First-principles data

- Cu3VS2Te2 (space group Cmm2, orthorhombic): r2SCAN hole eff. mass (directional harmonic avg.) 0.450 m0